Calculations on NbVB2 (space group I41md) with HSE12s (remark: doubtful: it includes the strain energy of another functional's geometry) yield a mixing energy relative to VB and NbB in the I41/amd structure of 54.05 meV/atom.